Computed values

ScGaO₃ (scandium gallium oxide) (R32) was studied in CHGNet 0.3.0 (machine-learned potential), where its volume equals 11.0 Å³/atom.
Be2Zn3S4Se (R3m) (+2.4% uniaxial strain along [11-20]) was studied in PBE0, where its computed band gap equals 4.52 eV.
SrAl₂PbO₆ (strontium aluminum lead oxide) (I-42m) was studied in MACE-MPA-0+D3(BJ) (machine-learned potential), where its lowest optical phonon at the zone centre (negative if imaginary) equals -133.8 cm⁻¹.
Within GGA-PBEsol, Hf2TiIrSi4 (Pm) is found to have a volume of 15.4 Å³/atom.
Within GGA-PBE, Sc₂GaAlO₆ (scandium gallium aluminum oxide) (R3) (fixed Sc₂InAlO₆ cell) is found to have a mean distance to the nearest neighbour of 1.986 Å and a mean distance from the Ga site to its 6 nearest neighbours of 2.127 Å.
BaLaBi₂Sb₂ (barium lanthanum bismuth antimonide) (Cm) was studied in GGA-PBE, where its density equals 7.203 g/cm³, its mean distance to the nearest neighbour equals 3.201 Å, its lattice constant a equals 10.40 Å, its lattice constant b equals 4.350 Å, its lattice constant c equals 9.889 Å and its β of the conventional cell equals 104.9 °.
Within GGA-PBE, the Tm-Sc compound TmSc (P-6m2) is found to have an energy of formation of 0.05 eV/atom.
Within r²SCAN, Ge₄SnSiN₈ (R3m) (+1% biaxial strain parallel to (0001), zero out-of-plane strain) (remark: doubtful: the result may have an error that comes from the set-up or the analysis) is found to have a mean electron mass of 0.30 m_e.
HfTiV₂O₈ (hafnium titanium vanadium oxide) (Cm) (under biaxial strain of -1.2% in the (010) plane) was studied in PET-OMat-S (machine-learned potential), where its volume equals 12.1 Å³/atom.
EuCo2Si2 (I4/mmm) (-2% biaxial strain in the (001) plane) was studied in MACE-MPA-0 (machine-learned potential), where its volume equals 15.4 Å³/atom.
Within LDA, Ba2TiRuO6 (Pmm2) is found to have a volume of 12.2 Å³/atom.
Within PBE+D3, PbGe₁₅ (lead germanide) (P3m1) is found to have a density of states within about 0.4 eV of the Fermi level of 0.101 states/eV per atom.